DFT results

At the HSE level, Pa2O4S (space group #65) shows a calculated VBM–CBM gap of 2.90 eV.
At the optB86b-vdW level, LiBiPoI2 (space group #160) shows a ΔEf of -0.66 eV atom⁻¹.
At the GGA-PBE level, KVCl3 (space group #194) shows a ΔEf of -1.56 eV atom⁻¹. When KVCl3 (phase not stated) is measured, the formation enthalpy is -235.1 kcal/mol, or -2.039 eV/atom.
According to GGA-PBE, Rb2CoCrO4 (space group #82) has a magnetic moment of 0.12 μB per atom.
At the PBEsol, harmonic level, BaBi2Sb (space group #152) shows a softest optical mode frequency at q = 0 in GGA-PBEsol (negative if unstable) of 23 cm-1, a highest Γ-point phonon frequency without LO-TO splitting (PBEsol) of 121 cm-1, a minimum phonon wavenumber over wave vectors that double the unit cell (DFT-PBEsol, negative when imaginary) of -3 cm-1 and a PBEsol highest phonon frequency ω_max of 122 cm-1.
At the r²SCAN level, LuNb3O6 (space group #148) shows a magnetic moment of 0.00 μB per atom.
At the r²SCAN level, K2HfBr6 (space group #14) shows a magnetic moment of 0.00 μB per atom.
At the GGA-PBE level, brownmillerite Sr2MnGaO5 shows a calculated lowest direct bandgap of 0.94 eV.
According to r²SCAN, NaLuS2 (space group #166) (gap: HSE06, wavelength: 589, thickness: 500) has a calculated Kane parameter Ep for the transition across the lowest direct bandgap of 3.01 eV.
According to r²SCAN, RbSn (space group C2/c) has a magnetic moment of 0.00 μB per atom.
According to r²SCAN, Ta3CP (space group #63) has a decomposition energy (negative if stable) of 74 meV/atom and a DOS at the Fermi level of 0.48 per eV per atom.
According to r2SCAN+rVV10, RhOF (space group #59) has a magnetic moment of 0.00 μB per atom.